First-principles data

Compound & Space group & Case & Method & Result \\
\hline
PbSn4Te5 & I4/mmm & +3% biaxial strain in the (100) plane & BLYP & calculated minimum vertical band gap 0.277 eV \\
Ag1 Li1 & Pm-3m, No. 221 & on the lattice of AgMg & PBE & DOS within ~0.2 eV of E_F 0.301 states/eV per atom; modulus of rigidity (Hill average) 7.87 GPa; polycrystalline Young's modulus (Hill) 20.94 GPa; elastic constant C11 22.15 GPa; elastic constant C12 19.89 GPa; elastic constant C44 21.12 GPa \\
Ga1 N4 Sc2 Y1 & I4/mmm, No. 139 & - & r2SCAN+D3(BJ) & electron effective mass 0.34 m_e \\
P2 S3 & Pnma, No. 62 & - & PBE+D3(BJ) & volumetric mass density 2.724 g/cc; mean nearest-neighbour (NN) spacing 2.149 angstrom; a-axis lattice constant 10.68 angstrom; b 3.338 angstrom; c 10.82 angstrom; mean first-shell distance ⟨R⟩ for the S site 2.312 angstrom \\